DFT results

Within r2SCAN, As₂Li₃Y (P3̄m1) is found to have a reciprocal of the direction-averaged inverse hole effective mass of 0.286 mₑ.

Within MACE-MPA-0 (machine-learned potential), Ag₃CaGa₂ (Cmmm) (ε_biax = -2% in the (001) plane) (remark: without LO-TO splitting) is found to have a highest phonon wavenumber at q = 0 (without LO–TO splitting) of 207 cm-1.